Calculated properties

Within GGA-PBEsol, HfSn<sub>3</sub>O<sub>8</sub> [C222] (remark: without LO-TO splitting) is found to have a top optical phonon of 756 cm-1.